NaLiTi2Ir2Sn2 (space group P-4m2) by SCAN+rVV10 (remark: doubtful: it includes the strain energy of another functional's geometry) -> energy of mixing from LiTiIrSn and NaTiIrSn in the F-43m structure 9.088 meV/atom